Simulation summary

Calculations on AsH$_3$ adsorbed on amorphous HfO$_2$ with 6.7 F per nm² (non-dissociative adsorption, θ = 0.84 nm⁻²) with r2SCAN+rVV10 (remark: one small patch, and a learned potential made the glass; the surface is metastable, as it has a lower form; a bond of the surface opens) yield a shortest bond from adsorbate As to surface Hf of 2.92 Å and a largest change in As–H bond distance upon adsorption of -0.018 Å.